Simulation summary

Task: estimate the r2SCAN result for TiF₂ (#225).
Answer: maximum local spin moment 1.720 μB

Task: estimate the PBEsol result for perovskite KVF₃ (#221) (remark: not the ground state; doubtful).
Answer: maximum local spin moment 2.651 μB

Q: What does PBEsol give for cubic VFeSb (lattice parameters set to NbFeSb values)?
A: The maximum local spin moment is 0.000 μB.

Q: What does rSCAN give for VFeBi (#216) (lattice parameters set to VFeSb values) (remark: doubtful)?
A: The maximum local spin moment is 0.809 μB.

Q: What does LDA give for HfNi₂ (#227) (lattice parameters set to YNi₂ values)?
A: The maximum local spin moment is 0.000 μB, the ν_VRH is 0.297, the speed of sound (longitudinal, polycrystalline) is 4.393 km/s, the aggregate shear-wave velocity VS is 2.360 km/s and the θD from elastic constants is 324.2 K.

Task: estimate the PBEsol result for half-Heusler ZrCoSb (lattice parameters set to ZrCoBi values).
Answer: maximum local spin moment 0.000 μB

Q: What does HSE06+D3(BJ) give for TiBr2 (Fm-3m)?
A: The maximum local spin moment is 1.683 μB.

Q: What does PBEsol give for TiCl₂ (#225)?
A: The maximum local spin moment is 1.606 μB.

Q: What does revTPSS give for CoNi3Al4 (Im-3m) (remark: doubtful)?
A: The maximum local spin moment is 0.838 μB.

Q: What does PBEsol give for TiNiGe (#216) (lattice parameters set to TiNiSn values)?
A: The maximum local spin moment is 0.000 μB.

Task: estimate the HSE06 result for RuCoSi (#216).
Answer: maximum local spin moment 1.593 μB

Task: estimate the PBE result for PtRuAgAl (I-4m2) (on the lattice of TiRuAgAl) (remark: doubtful).
Answer: maximum local spin moment 0.654 μB